Calculated properties

formula  system  theory  remark  segregation energy from its most stable site in bulk Mo (negative if bound) (most stable site) [eV]
Ru-decorated Σ13(510)/[001] STGB in bcc-Mo  1.32 solutes per nm² of boundary  PBEsol  the same calculation in r2SCAN missed its lab check  -0.82